[GFN1-xTB (tight binding)] B6N3AsP2 (P31m): electron effective mass = 0.65 m_e
[r²SCAN] AlGa2As3 (Cmc21): electron effective mass = 0.17 m_e